Computed values

At the r2SCAN level, NbPtAg4 in F-43m (on the lattice of NbPtCu4) shows a lowest zone-centre optic mode frequency (negative when imaginary) of -73.67 cm⁻¹.
At the PBEsol+U level, BiMoBaO6 in P312, No. 149 (lattice fixed to that of BaMoSbO6) shows an electronic density of states near the Fermi level (within about 0.2 eV) of 0.366 states/eV per atom.
At the GFN1-xTB (tight binding) level, Ga4InAs5 in I-4m2, No. 119 shows a stiffness matrix element C44 of 29.27 GPa, an isotropic Poisson ratio (VRH) of 0.314, an estimated Vickers hardness (empirical correlation) of 3.789 GPa, a longitudinal acoustic velocity (polycrystalline average) of 4.194 km s⁻¹, a polycrystalline shear wave velocity of 2.184 km s⁻¹ and a θ_D from elastic constants of 251.4 K.
At the r2SCAN level, AuCd5Pd2 in Cmmm, No. 65 shows a volume of 18 Å^3/atom.
According to TASK, ScLuLa2O6 in P21/c, No. 14 has a calculated VBM–CBM gap of 5.3 eV.
At the LDA level, Ru7Co in Fm-3m, No. 225 shows a volume of 13 Å^3/atom.
According to LDA (VWN), CdPtW in P4/nmm, No. 129 (under biaxial strain of -1.5% in the (001) plane) has an electronic density of states near the Fermi level (within about 0.2 eV) of 0.426 states/eV per atom.
According to r2SCAN+rVV10, SnZrBa2O6 in Fm-3m, No. 225 (under 4.5 GPa) has a volume of 14 Å^3/atom.